Computed values

- interstitial H near the interface of orthorhombic HfO2(100) on amorphous SiO2, 4.0 Å into the orthorhombic HfO2 from interface 2, bonded to 1 O at charge +1, bonded to 3 Hf at charge -2: HISS (remark: one site in one model; the same calculation in HSE06 missed its lab check) Fermi energy, from the orthorhombic HfO2 VBM, at which charge states +1 and -1 are equally stable 4.44 eV
- an O vacancy near the interface of orthorhombic HfO2(100) on amorphous Al2O3, 2.1 Å into the orthorhombic HfO2 from interface 2, at a site bonded to 3 Hf: DFT-HSE06 (remark: one site in one model; this method missed its lab check) Fermi energy, from the orthorhombic HfO2 VBM, at which charge states +2 and +1 are equally stable 3.64 eV, (+2/+1) charge transition level relative to the o-HfO2 CBM, measured downward 2.39 eV, trap energy ET − EV for the +2/+1 transition, with respect to the a-Al2O3 valence band 3.12 eV, separation between the amorphous Al2O3 conduction-band edge and the +2/+1 trap level, EC − Et 2.32 eV, Fermi energy, from the orthorhombic HfO2 VBM, at which charge states +1 and 0 are equally stable 3.95 eV, (+1/0) charge transition level relative to the o-HfO2 CBM, measured downward 2.08 eV